Simulation summary

NH2 on amorphous SiO2 carrying OSiMe3 and OH at 2.1 and 2.1 per nm², respectively, coverage 0.69 per nm², intact / r2SCAN+rVV10 (remark: distant slab atoms move, so it may depend on the cell's size; one small patch, and a learned potential made the glass; the surface is metastable, as it has a lower form; at best metastable, as a reacted form is lower in r2SCAN+rVV10) / minimum H-bond length, surface O-H···N (H···acceptor distance) 1.73 Å / maximum adsorption-induced N–H bond length change -0.003 Å